Calculated properties

formula  symmetry  system  theory  remark  substitution energy [eV]
Ir1 Pt3 Si4  No. 6  Zn_Si center (site 4 of 4), 1/16 substitution  PET-OMat-S (machine-learned potential)  -  0.55
GeSi5N8  R-3m  In substituting for Si (4-fold site), 1 in 20  DFT (PBE)  doubtful  4.70
Li2PbTa2O7  I4/mmm  Cd substituting for Li, 1 in 4  DFT (PBEsol)  -  3.74
Ba3 O9 W2  No. 167  Sr_Ba center, 1/6 substitution  DFT-LDA  -  0.22
In1 P1  No. 44  Sn_P center, doped at 1 in 16, biaxially strained by -1.2% in the (110) plane  DFT (PBE)  doubtful  1.81
Co1 Ni2 Ru1 Si8  No. 10  Cu_Ni center (site 2 of 2), 1/4 substitution  DFT-LDA  doubtful: it includes the strain energy of another functional's geometry  1.70
kesterite Cu2ZnSnS4  -  Sb_Sn center, 1/4 substitution  DFT (PBE)  -  1.14
Ge5 Si3 Sn2  No. 119  B_Si center (site 2 of 2), 1/9 substitution  MACE-MPA-0 (machine-learned potential)  -  1.03
Al3 In1 N4  No. 221  Ti_In center, 1/4 substitution  DFT (PBE)  -  -4.25
Sn6Ge3Si5  P1  Bi substituting for Sn (site 5 of 6), 1 in 12  DFT (PBEsol)  doubtful: it includes the strain energy of another functional's geometry  0.58
Hf1 Re1 S2 Se2  No. 187  P_Se center, biaxially strained by +2.4% in the ordered crystal's own (0001) plane, 1 out of 8  MACE-MPA-0 (machine-learned potential)  doubtful: it includes the strain energy of another functional's geometry  1.72
Al7 Mg1  No. 166  Au_Mg center, 1/4 substitution  DFT (PBEsol)  -  -1.36
C1 Li1  No. 71  Mg_Li center, doped at 1 in 32, biaxially strained by -1% in the (001) plane  DFT (PBE)  -  1.20
Al1 O4 Sc1 Zn1  No. 160  Cu_Zn center, biaxially strained by -3% in the ordered crystal's own (0001) plane, 1 out of 4  DFT (PBE)  doubtful: it includes the strain energy of another functional's geometry  2.40
zinc-blende SiGe  F-43m  B substituting for Si, 1 in 16  DFT (PBE)  doubtful  0.82
PdPtS2  Pmm2  Cu substituting for Pt (site 2 of 2), 1 in 8  MACE-MPA-0 (machine-learned potential)  -  0.60
B2 Ga4 P5 Sb1  No. 156  Hg_Ga center (site 2 of 4), 1/16 substitution  MACE-MPA-0 (machine-learned potential)  -  1.96
GaAl2N3  Pm  In substituting for Ga (site 1 of 2), 1 in 4  DFT (PBE)  -  1.71
Au1 Cu1 Hf2 Si4  No. 115  Ag_Cu center, 1/4 substitution  MACE-MPA-0 (machine-learned potential)  -  0.79
C1 Ge2 Si3  No. 119  N_C center, 1/5 substitution  DFT-LDA  -  -2.54
InAlSb2  P3m1  Se substituting for Sb (site 3 of 6), 1 in 18  r2SCAN meta-GGA  doubtful: it includes the strain energy of another functional's geometry  -0.10
Nb4Co4Sn3Pb  P-43m  As substituting for Sn, 1 in 6  DFT (PBEsol)  -  0.01
IrCo2Ni3Al6  Fmmm  Rh substituting for Ni (8-fold site), 1 in 6  DFT (PBE)  -  -0.78
Co1 Si4 W1  No. 123  Ni_Co center, 1/4 substitution  DFT (PBEsol)  -  0.45
Ga1 In2 Se3  No. 1  Cd_Ga center (site 2 of 2), 1/6 substitution  PBE+D3(BJ)  -  0.85
Nb1 O5 Ta1  No. 6  Mo_Nb center, 1/4 substitution  DFT (PBE)  -  3.02
Al1 Cu1 Ge1 Se4  No. 82  Hg_Al center, 1/5 substitution  MACE-MPA-0 (machine-learned potential)  -  2.03
Au1 Rb1  No. 221  Zn_Au center, 1/16 substitution  DFT (PBE)  doubtful  0.76
Ge2 N4 Sn1  No. 74  C_N center (next to 3 Ge and 1 Sn), 1/16 substitution  PBE+D3  -  2.92
Al2 Mg1  No. 141  In_Al center, doped at 1 in 16, biaxially strained by +1.5% in the (001) plane  PET-OMAD-S (machine-learned potential)  -  0.24
Hg1 S3 Zn2  No. 156  P_S center (site 5 of 6), 1/18 substitution  r2SCAN meta-GGA  -  1.59
Ag1 Au7 In3 Ni5  No. 38  Ga_In center (next to 10 Au and 2 Ni), 1/6 substitution  r2SCAN meta-GGA  doubtful: it includes the strain energy of another functional's geometry  0.17